Calculated properties

| formula | space group | case | functional | remark | result |
|---|---|---|---|---|---|
| monoclinic HfSTe | C2/m | - | DFT-LDA | - | theoretical band gap 0.00 eV |
| triclinic MoTe4Br | P-1 | freestanding sheet, 1L | PBE+D3(BJ) | - | cleavage energy 0.41 J/m² |
| CrCoCu | Imm2 | (100) surface, 3.7 Å film | DFT (PBEsol) | doubtful | density of states within about 0.2 eV of the Fermi level 1.288 states/eV per atom |
| hexagonal CoAg | P-6m2 | (11-20) surface plane, d_slab = 9.2 Å | optB88-vdW | - | work function 4.27 eV |